SCAN predicts that ReMoTe4 (P-6m2) has a D(E) averaged from about 0.2 eV below to about 0.2 eV above EF of 0.591 states/eV per atom.
Stillinger-Weber (force field) gives Hg3Cd3S4Se2 (Cm) (-0.8% uniaxial deformation along [100]) a volume of 25.8 Å³/atom.